{"compound": "orthorhombic Ba2BiFeS5", "space_group": "Pnma", "method": "r2SCANh", "ΔE_f [eV/atom]": -1.5}
{"compound": "orthorhombic BaZnGeSe4", "space_group": "Ama2", "method": "DFT-r2SCAN", "mass density [g cm⁻³]": 4.78, "energy relative to competing phases [meV atom⁻¹]": -3, "crystal binding energy relative to isolated atoms [eV/atom]": 3.62, "experiment": "density 4.897 g/cm³ (orthorhombic, from X-ray cell)"}